DFT results

PBE run on GeSi5C6 (P3m1), P substituting for C (site 6 of 6), 1 in 24 (remark: doubtful) finished: net magnetic moment of the simulation cell (spin only) = 0.166 μ_B, largest local magnetic moment (spin contribution) = 0.005 μ_B